First-principles data

FeNiCl4 (space group C2/m), sheet, 2 layers / rev-vdW-DF2 / mean nearest-neighbor separation 2.407 angstrom / thickness excluding van der Waals radii 8.531 angstrom / average spacing between adjacent layers 5.780 angstrom